DFT results

Cs₂GeF₂Cl₄ (I4/mmm, No. 139), under 2 GPa pressure; r2SCAN meta-GGA; mean atomic volume: 25.2 Å^3/atom
InSb (Cmc21); r2SCAN meta-GGA; cell length a: 4.628 angstrom; lattice constant b: 8.001 angstrom; lattice constant c: 7.610 angstrom; crystallographic density D_x: 5.576 g/cm3; average nearest-neighbour interatomic distance: 2.836 angstrom; average distance between Sb and its 4 nearest neighbours: 2.839 angstrom; vs experiment: InSb (F-43m): density 5.775 g/cm³ (298 K)
TiWCu (I4mm, No. 107), fixed TiWAl cell; optB88-vdW; density of electronic states g(E) within roughly 0.2 eV on either side of the Fermi level: 1.182 states/eV per atom; average v_F: 2.437 10⁵ m/s
MnAu5 (P-62m), at 6 GPa; MACE-MPA-0 (machine-learned potential); mean atomic volume: 17.0 Å^3/atom